crystal & space group & system & method & remark & result \\
\hline
VCrP & P-62m, hexagonal & - & PBEsol+DMFT & - & largest long-lived d-shell local moment in the paramagnetic state 0.232 μ_B; largest instantaneous d-shell moment m_inst 1.908 μ_B; mass enhancement factor 1.294 \\
CuAl2-type FeSn2 & - & +3% shear strain between [100] and [001] & PBEsol+DMFT & - & largest long-lived d-shell local moment in the paramagnetic state 1.172 μ_B; largest instantaneous d-shell moment m_inst 2.003 μ_B; mass enhancement factor 3.140 \\
Ba3Ni & Cmmm & - & PBEsol+DMFT & - & largest long-lived d-shell local moment in the paramagnetic state 0.019 μ_B; largest instantaneous d-shell moment m_inst 0.780 μ_B; mass enhancement factor 1.007 \\
Fe3Co4Si & I4/mmm, tetragonal & - & PBEsol+DMFT & - & largest long-lived d-shell local moment in the paramagnetic state 2.395 μ_B; largest instantaneous d-shell moment m_inst 2.667 μ_B \\
Pb2FeNbO6 & Fm-3m, cubic & - & PBEsol+DMFT & not the ground state & largest long-lived d-shell local moment in the paramagnetic state 4.677 μ_B; largest instantaneous d-shell moment m_inst 4.707 μ_B \\
MgV2O5 & Cmcm, orthorhombic & at 3 GPa & PBEsol+DMFT & - & largest long-lived d-shell local moment in the paramagnetic state 1.012 μ_B; largest instantaneous d-shell moment m_inst 1.591 μ_B \\
Zn2CrO4 & C2/c & on the lattice of Zn2WO4 & PBEsol+DMFT & - & largest long-lived d-shell local moment in the paramagnetic state 1.844 μ_B; largest instantaneous d-shell moment m_inst 2.208 μ_B \\
TlNiScF6 & P312, trigonal & - & PBEsol+DMFT & - & largest long-lived d-shell local moment in the paramagnetic state 1.931 μ_B; largest instantaneous d-shell moment m_inst 1.949 μ_B \\
MnCu4S5 & I-4 & - & PBEsol+DMFT & - & largest long-lived d-shell local moment in the paramagnetic state 1.465 μ_B; largest instantaneous d-shell moment m_inst 2.413 μ_B; mass enhancement factor 2.686 \\
Al2CuGeO5 & P3m1, trigonal & - & PBEsol+DMFT & - & largest long-lived d-shell local moment in the paramagnetic state 0.006 μ_B; largest instantaneous d-shell moment m_inst 0.195 μ_B; mass enhancement factor 1.000 \\
FePt & R-3m, rhombohedral & - & PBEsol+DMFT & - & largest long-lived d-shell local moment in the paramagnetic state 2.547 μ_B; largest instantaneous d-shell moment m_inst 2.781 μ_B \\
CaRhCoP2 & I-4m2, tetragonal & at 12 GPa & PBEsol+DMFT & - & largest long-lived d-shell local moment in the paramagnetic state 0.325 μ_B; largest instantaneous d-shell moment m_inst 1.384 μ_B; mass enhancement factor 1.393 \\